First-principles data

According to ωB97M-V//ωB97X-D3(BJ), the gas-phase dissociative electron attachment e⁻ + GeH(OMe)3 → Ge(OMe)3⁻ + H (remark: not checked against measurements) has a thermochemical threshold at 0 K of 0.85 eV.